First-principles data

[DFT (r2SCAN)] NiIrSr2 (R3m), neutral native Sr interstitial, periodic cell with 28 atoms: density of states within about 0.4 eV of the Fermi level = 1.016 states/eV per atom
[PET-OMat-S (machine-learned potential)] strontium tetraborate (Pmn21), Ge on the B site (site 2 of 2), 1 in every 16 substituted (remark: doubtful: the cell isn't fully relaxed): substitution energy = 4.91 eV